Calculated properties

TaTi₃Si₃Ge (space group Pmm2), neutral Si-on-Ti antisite defect (Si_{Ti}) (site 3 of 3), 32-atom cell, from the pure elements | PET-OMat-S (machine-learned potential) | formation energy 1.5 eV
Zn₂AsI(112̄0) surface (space group P3m1), 8.3 Å film | GGA-PBE | theoretical band-gap energy 1.6 eV
NiSe₂ (nickel diselenide) (space group Pa3̄) | GGA-PBEsol | length of lattice vector a 5.831 Å; vs experiment: a = 5.973 Å (C2)
CrB-type calcium monosilicide, Ga dopant on a Si site (Ga_{Si}), 1 in 16 | GGA-PBEsol | length of lattice vector a 4.479 Å | unit-cell edge length b 10.67 Å | lattice constant c 3.891 Å | mean dopant–neighbour distance over the 2 closest atoms 2.503 Å | volumetric strain based on volume per atom 0.733 %
1T-SnSSe, nanosheet, 5 layers | r2SCAN+rVV10 | energy of cleavage 0.3 J/m2
SiC (silicon carbide) (space group Pmma), (1 0 0) face, 9.0 Å film | PBEsol+D3 (remark: doubtful: it includes the strain energy of another functional's geometry) | surface formation energy 1.9 J/m2; vs experiment: SiC (phase not stated): mean surface energy = 2.8 J/m² (ceramic)
W₂MoSi₆ (space group Fmmm) | GGA-PBE | density of states within about 0.2 eV of the Fermi energy 0.077 states/eV per atom
LaPtIn(101̄0) surface (space group P6̄2m), 6.7 Å film | r2SCAN+SOC (remark: doubtful: it includes the strain energy of another functional's geometry) | surface formation energy 1.2 J/m2
RuNiSi2 (space group P21) | r²SCAN | length of lattice vector a 4.563 Å | unit-cell edge length b 4.613 Å | lattice constant c 4.568 Å | calculated density 7.460 g/cm³ | mean NN distance 2.364 Å | conventional unit-cell parameter β 90.07 degrees
NaI (sodium iodide), film with its surfaces parallel to the (110) planes, about 11 Å thick, with Rb for the outermost Na | GGA-PBEsol | mean NN distance 3.201 Å | height difference Δz between the highest and lowest atoms 9.828 Å | separation between a replacement atom and the closest atom in the rest of the thin film 3.220 Å
rutile-type silicon dioxide(1 1 0) surface, 12.0 Å film | HSE | ionization potential 9.3 eV; vs experiment: SiO2 (amorphous): ionisation energy = 9.4 eV
GaAl₂BN₄ (space group Fmm2) | HSE06@PBE | theoretical largest energy gap near the Fermi level 4.078 eV | theoretical energy gap between occupied and unoccupied states 4.078 eV